Simulation summary

At the r2SCAN level, the (101) surface of AgGaGeSiP4 (I-4) (remark: may be polar) shows a surface energy σ of 0.8 J m-2.
At the r2SCAN level, the N8 Si5 Sr2(101) surface (Pmn2₁) (remark: may be polar) shows a surface energy σ of 2.0 J m-2.
According to r2SCAN, the (017) surface of Fe5IrB2 (Amm2) has a surface energy σ of 2.5 J m-2.
At the r2SCAN level, the La3 Ni3 Si7(111) surface (Amm2) (spin-unpolarized) shows a surface energy σ of 1.3 J m-2.
According to r2SCAN, the N2 Nb1 O2 P1(110) surface (I4₁md) has a surface energy σ of 1.1 J m-2.
According to r2SCAN+rVV10, the As2 Ge1 Li2(100) surface (Fdd2) has a surface energy σ of 0.7 J m-2.
According to r2SCAN, the (012) surface of CoNiBe2 (Pmc21) has a surface energy σ of 2.5 J m-2.
At the r2SCAN+D4 level, the (101) surface of HfCl (P4/nmm) (remark: perhaps lowered by a distortion) shows a surface energy σ of 0.3 J m-2.
At the r2SCAN+rVV10 level, the (102) surface of BiMo3Te3 (Imma) shows a surface energy σ of 0.3 J m-2.
According to r2SCAN+rVV10, the Ag2 Cu1 Sb1 Te4(114) surface (I4̄2m) has a surface energy σ of 0.4 J m-2.
At the r2SCAN level, the Hf1 Pt6 Sc1(331) surface (Fm3̄m) shows a surface energy σ of 2.3 J m-2.
According to r2SCAN, the Al2 Co1(311) surface (Fm3̄m) (spin-unpolarized) has a surface energy σ of 1.6 J m-2.
According to r2SCAN, the Al1 Li1 Sb2 Sr1(211̄) surface (P2/m) has a surface energy σ of 0.5 J m-2.
At the r2SCAN+rVV10 level, the ordered InAs₀.₂₅P₀.₇₅(210) surface (P4̄3m) shows a surface energy σ of 1.0 J m-2.
According to r2SCAN+rVV10, the (100) surface of Y15Bi4Mg5AsSe15 (Pmm2) has a surface energy σ of 0.6 J m-2.
According to r2SCAN, the Au1 In3 Li2 Pt2 Ti3(112) surface (I4̄m2) (remark: may be polar) has a surface energy σ of 1.6 J m-2.
At the r2SCAN level, the Ag1 O4 Pt1 Rh1(101) surface (Imma) (remark: may be polar) shows a surface energy σ of 1.4 J m-2.
At the r2SCAN level, the As1 Mg2 N3(001) surface (Cmc2₁) (remark: may be polar) shows a surface energy σ of 1.8 J m-2.
At the r2SCAN level, the Ag4 Ge1 Li5 Sb2(101̄1) surface (P3m1) shows a surface energy σ of 0.6 J m-2.
According to r2SCAN+rVV10, the (103) surface of La2BiO2 (I4/mmm) has a surface energy σ of 0.9 J m-2.
According to r2SCAN+rVV10, the (001) surface of Ba4Bi2O (I4mm) has a surface energy σ of 0.4 J m-2.
According to r2SCAN, the Br1 In1 S1(201̄) surface (P2₁/c) has a surface energy σ of 0.1 J m-2.
According to r2SCAN, the Au3 Hg1(0001) surface (P6₃/mmc) has a surface energy σ of 0.7 J m-2.
At the r2SCAN level, the Mo1 Zr5(112̄) surface (C2/m) shows a surface energy σ of 1.7 J m-2.